Calculated properties

[RPBE on rescaled rev-vdW-DF2 geometries] F in place of one Si atom in the top plane of the Si-terminated C49-TiSi2(021) surface, axes a < c < b, F relaxes off the site (remark: the same calculation in rev-vdW-DF2 missed its lab check on pure metals; the real surface would probably be partly covered by its own adatoms): formation energy of substitutional F on the Si site relative to HF(g) − 1/2 H2(g) and Si(s) = -1.05 eV, seg. energy (ref. like site at depth 5.4 Å, negative favors this site) = -3.02 eV